1. SnSiO4 (C2221), (110) surface, 15.3 Å film: PBE+D3 electron affinity 5.9 eV
2. MgSn₃O₄ (I4mm), nanosheet, 2L: PBE+D3(BJ) (remark: doubtful) electron affinity 2.6 eV